When neutral antisite antimony on the tellurium sublattice (Sb_Te) (site 3 of 6) in Bi3SbTe6 (space group P1) (cell size N_atoms = 30) is calculated with r²SCAN+D3(BJ), the mean outward shift of the defect site's first shell of neighbours is -0.146 Å and the largest shift of a host atom is 0.177 Å.
When neutral antisite germanium on the silicon sublattice (Ge_Si) (site 3 of 7) in ordered Ge0.25Si1.75C (space group P3m1) (cell size N_atoms = 36) is calculated with rev-vdW-DF2, the mean outward shift of the defect site's first shell of neighbours is 0.079 Å and the largest shift of a host atom is 0.082 Å.
When a neutral In-on-Ga antisite (site 5 of 5) in InGa5N6 (space group Cm) (36-atom cell) is calculated with PBEsol, the mean outward shift of the defect site's first shell of neighbours is 0.154 Å and the largest shift of a host atom is 0.173 Å.
When neutral antisite cadmium on the magnesium sublattice (Cd_Mg) (site 2 of 3) in Mg6CdZnO8 (space group P4/mmm) (cell size N_atoms = 32) is calculated with PBE, the mean outward shift of the defect site's first shell of neighbours is 0.119 Å and the largest shift of a host atom is 0.143 Å.
We ran PBE+D3(BJ) on neutral antisite molybdenum on the tungsten sublattice (Mo_W) in WMoS3Se (space group P3m1) (cell size N_atoms = 24) and found that its mean outward shift of the defect site's first shell of neighbours is -0.003 Å and its largest shift of a host atom is 0.006 Å.
When a neutral vacant lanthanum site (Va_La) in LaGaTe3 (space group P3m1) (cell size N_atoms = 35) is calculated with PBE+D3(BJ), the mean outward shift of the defect site's first shell of neighbours is -0.377 Å and the largest shift of a host atom is 0.871 Å.
We ran r2SCAN on a neutral Si-on-Ta antisite in Ta2NbSi6 (space group C222) (36-atom cell) and found that its mean outward shift of the defect site's first shell of neighbours is 0.002 Å and its largest shift of a host atom is 0.265 Å.
When a neutral vacant selenium site (Va_Se) (site 1 of 3) in ordered Bi2Se1.5Te1.5 (space group Cm) (cell size N_atoms = 30) is calculated with r²SCAN+D3(BJ), the mean outward shift of the defect site's first shell of neighbours is -0.112 Å and the largest shift of a host atom is 0.261 Å.
When a neutral vacant tin site (Va_Sn) (site 3 of 3) in HfSn3O8 (space group Pmmm) (cell size N_atoms = 24) is calculated with r2SCAN, the mean outward shift of the defect site's first shell of neighbours is 0.117 Å and the largest shift of a host atom is 0.152 Å.
When a neutral vacant germanium site (Va_Ge) in zinc-blende Sn0.5Ge0.5 (cell size N_atoms = 32) is calculated with PBEsol, the mean outward shift of the defect site's first shell of neighbours is -0.449 Å and the largest shift of a host atom is 0.449 Å.
When neutral antisite aluminum on the ruthenium sublattice (Al_Ru) in RuNiAl2 (space group Fm-3m) (cell size N_atoms = 32) is calculated with PBEsol, the mean outward shift of the defect site's first shell of neighbours is 0.070 Å and the largest shift of a host atom is 0.070 Å.
When a neutral vacant tungsten site (Va_W) in NbW2CN2 (space group P-6m2) (cell size N_atoms = 24) is calculated with PBEsol, the mean outward shift of the defect site's first shell of neighbours is 0.055 Å and the largest shift of a host atom is 0.111 Å.
We ran LDA on a neutral vacant zirconium site (Va_Zr) in ZrTiN (space group Pmn21) (cell size N_atoms = 24) and found that its mean outward shift of the defect site's first shell of neighbours is 0.050 Å and its largest shift of a host atom is 0.112 Å.
We ran PBE on a neutral vacant nitrogen site (Va_N) (next to 1 Al and 3 Ga) in InGa3Al2N6 (space group Cm) (cell size N_atoms = 24) and found that its mean outward shift of the defect site's first shell of neighbours is -0.018 Å and its largest shift of a host atom is 0.088 Å.
We ran PBEsol on neutral antisite tin on the germanium sublattice (Sn_Ge) (next to 4 Ge) in ordered Sn0.25Ge0.75 (space group P-4m2) (cell size N_atoms = 32) and found that its mean outward shift of the defect site's first shell of neighbours is 0.133 Å and its largest shift of a host atom is 0.133 Å.
When neutral antisite selenium on the tellurium sublattice (Se_Te) (site 2 of 2) in ordered PbSe0.25Te0.75 (space group R-3m) (cell size N_atoms = 32) is calculated with LDA, the mean outward shift of the defect site's first shell of neighbours is -0.099 Å and the largest shift of a host atom is 0.105 Å.